C₁₈H₁₂N₂O₂Pt (P2₁/c)
functional: r2SCAN+rVV10
energy separation between the two highest valence bands: 0.00 eV

Rb₂KPaS₄ (P2/m)
functional: r2SCAN+rVV10
energy separation between the two highest valence bands: 0.29 eV

C₈H₇ClO₃ (P2₁)
functional: r2SCAN+rVV10
energy separation between the two highest valence bands: 0.00 eV

Ca₅Te₃O₁₄ (Cmce)
functional: r²SCAN
energy separation between the two highest valence bands: 0.00 eV

Rb₂KHfOF₅ (I4mm)
functional: r²SCAN
energy separation between the two highest valence bands: 0.00 eV

Cs₃SmP₂S₈ (P2₁/c)
functional: r2SCAN+rVV10
energy separation between the two highest valence bands: 0.00 eV

barium borate (BaB₂O₄) (Pbcn)
functional: r²SCAN
energy separation between the two highest valence bands: 0.00 eV

CdHClF2 (P21/m)
functional: r2SCAN+rVV10
energy separation between the two highest valence bands: 0.00 eV

ordered Sr₀.₂₅Ca₀.₇₅MgSi₂O₆ (P2)
functional: r²SCAN
energy separation between the two highest valence bands: 0.02 eV

Ca₂LaPaBi₄ (P2/m)
functional: r2SCAN+rVV10
energy separation between the two highest valence bands: 0.00 eV

CuAl5Te8 (P-42m)
functional: r2SCAN+rVV10
energy separation between the two highest valence bands: 0.00 eV

LiAuF₂ (R3̄m)
functional: r²SCAN
energy separation between the two highest valence bands: 1.20 eV

RbLiHfSe3 (Cmcm)
functional: r2SCAN+rVV10
energy separation between the two highest valence bands: 0.10 eV

Li2ZrWN4 (Pmn21)
functional: r²SCAN
energy separation between the two highest valence bands: 0.00 eV

ordered Mg₀.₅Zn₀.₅Te₀.₅Se₀.₅ (R3m)
functional: r2SCAN+rVV10
energy separation between the two highest valence bands: 0.00 eV

C₂H₆Se₂ (Fdd2)
functional: r2SCAN+rVV10
energy separation between the two highest valence bands: 0.00 eV

Na₂BaTa₂O₇ (I4/mmm)
functional: r²SCAN
energy separation between the two highest valence bands: 0.00 eV

Na2TlInO4 (P2/m)
functional: r²SCAN
energy separation between the two highest valence bands: 0.00 eV

K3TlCl6 (P21/c)
functional: r2SCAN+rVV10
energy separation between the two highest valence bands: 0.00 eV

ordered Rb₂ZnSn₀.₅Ge₀.₅ (Amm2)
functional: r²SCAN
energy separation between the two highest valence bands: 0.58 eV

ScRhF6 (R-3)
functional: r²SCAN
energy separation between the two highest valence bands: 0.00 eV

Cs₂KCdF₅ (Immm)
functional: r²SCAN
energy separation between the two highest valence bands: 0.10 eV

neodymium metaborate (NdB₃O₆) (C2/c)
functional: r²SCAN
energy separation between the two highest valence bands: 0.13 eV

LiSrBi (Pnma)
functional: r2SCAN+rVV10
energy separation between the two highest valence bands: 0.06 eV